1. orthorhombic intermetallic Li3CaLa2Tl3 (Amm2): r2SCAN density 6.45 g/cc, E_compound − E_competing phases 19 meV/atom, cohesion energy 2.71 eV per atom, density of states at the Fermi level 0.95 per eV per atom
2. monoclinic Hf(TeO3)2 (P21/c): PBE density 5.10 g/cc, E_compound − E_competing phases 13 meV/atom, cohesion energy 5.15 eV per atom
3. Li2FeCrO4 (C2/m): r2SCAN+U density 4.32 g/cc, E_compound − E_competing phases 12 meV/atom
4. hexagonal intermetallic GdIr2Pt3 (P6/mmm): r2SCAN density 17.55 g/cc, E_compound − E_competing phases 216 meV/atom, cohesion energy 6.33 eV per atom, density of states at the Fermi level 1.02 per eV per atom
5. tetragonal strontium cobalt germanide (SrCo2Ge2) (I4/mmm): r2SCAN density 6.68 g/cc, density of states at the Fermi level 0.33 per eV per atom
6. hexagonal barium tantalum selenide (BaTaSe3) (P63/mmc): r2SCAN density 6.91 g/cc, cohesion energy 5.04 eV per atom, density of states at the Fermi level 0.26 per eV per atom
7. hexagonal tantalum vanadium silicide (TaVSi) (P-62m): r2SCAN density 9.81 g/cc, E_compound − E_competing phases -18 meV/atom, cohesion energy 6.39 eV per atom, density of states at the Fermi level 0.24 per eV per atom
8. Ti6PdCu2 (I4/mmm): r2SCAN density 6.21 g/cc, E_compound − E_competing phases 5 meV/atom, cohesion energy 4.67 eV per atom, density of states at the Fermi level 0.43 per eV per atom
9. orthorhombic calcium thorium molybdenum oxide (CaThMo2O6) (Pmn21): r2SCAN density 7.36 g/cc, E_compound − E_competing phases 161 meV/atom, cohesion energy 6.39 eV per atom
10. ZrTeO4 (P2/c): r2SCAN density 5.37 g/cc, E_compound − E_competing phases 184 meV/atom, cohesion energy 5.45 eV per atom
11. rhombohedral rubidium bismuth selenide (RbBiSe2) (R-3m): PBE density 5.68 g/cc, E_compound − E_competing phases -32 meV/atom, cohesion energy 2.92 eV per atom
12. L-antimony(III) oxide fluoride: r2SCAN+rVV10 density 5.38 g/cc, E_compound − E_competing phases -9 meV/atom, cohesion energy 4.12 eV per atom
13. tetragonal NaMn4HTe4 (I-4): r2SCAN density 5.42 g/cc, cohesion energy 3.08 eV per atom
14. BaPd(BO3)2 (R-3): r2SCAN density 4.83 g/cc, cohesion energy 5.70 eV per atom
15. monoclinic lutetium mercury fluoride (Lu2HgF8) (C2/m): r2SCAN density 8.64 g/cc, cohesion energy 5.05 eV per atom
16. NiFeN (P4/mmm): PBE density 7.39 g/cc, E_compound − E_competing phases 121 meV/atom, cohesion energy 4.96 eV per atom, density of states at the Fermi level 0.69 per eV per atom
17. tetragonal rubidium lanthanum vanadium oxide (RbLaV2O6) (P4/mmm): r2SCAN+U density 4.60 g/cc
18. orthorhombic cesium manganese iron fluoride (CsMnFe2F9) (Cmmm): r2SCAN density 4.04 g/cc, E_compound − E_competing phases 1 meV/atom, cohesion energy 4.43 eV per atom, density of states at the Fermi level 0.15 per eV per atom
19. monoclinic ordered Hg0.5Cd0.5O (C2/m): r2SCAN density 8.88 g/cc, E_compound − E_competing phases -17 meV/atom, cohesion energy 2.66 eV per atom
20. monoclinic strontium cobalt tungstate (C2/m): r2SCAN+U density 6.83 g/cc, E_compound − E_competing phases -38 meV/atom
21. triclinic silver iron chloride (AgFeCl6) (P-1): r2SCAN+U+rVV10 density 3.25 g/cc, E_compound − E_competing phases 75 meV/atom
22. rhombohedral rhodium manganese silicide (Rh2MnSi) (R-3m): r2SCAN density 9.04 g/cc, E_compound − E_competing phases 28 meV/atom, cohesion energy 5.41 eV per atom, density of states at the Fermi level 0.33 per eV per atom
23. hexagonal Ta3C2S2 (P-6m2), nonmagnetic calculation: PBE density 9.09 g/cc, cohesion energy 7.39 eV per atom, density of states at the Fermi level 0.51 per eV per atom
24. monoclinic magnesium vanadium oxide (MgV4O5) (C2/m): r2SCAN density 5.27 g/cc, E_compound − E_competing phases 32 meV/atom, cohesion energy 5.82 eV per atom